compound & system & method & remark & reaction energy with each species adsorbed separately [eV] \\
\hline
CH3CCHCCH* + O* → CH2CCHCCH* + OH* step on the (321) surface of Mo & - & RPBE//rev-vdW-DF2 & not checked against measurements & 0.54 \\
reaction Ru(PhEt)* → Ru* + PhEt* on Ru(0001) & PhEt: ethylbenzene & rev-vdW-DF2 & this method puts whole depositions too far uphill & -0.38 \\